Calculated properties

[PBE] orthorhombic CoNiCu₂ (space group Pmm2), +1% uniaxial deformation along [100] (remark: doubtful): tension-positive uniaxial stress = 1.788 GPa
[LDA] β′-AgZn (space group Pm3̄m) (remark: without LO-TO splitting): highest-frequency Γ mode without LO–TO splitting = 167 cm-1